DFT results

PbSnSe2 in P4/mmm by r²SCAN+rVV10 -> DOS at E$_F$ 0.010 per eV per atom
Ba$_2$InAlTe$_5$ in #36 by r²SCAN+rVV10 -> bulk modulus (K) 31.7 GPa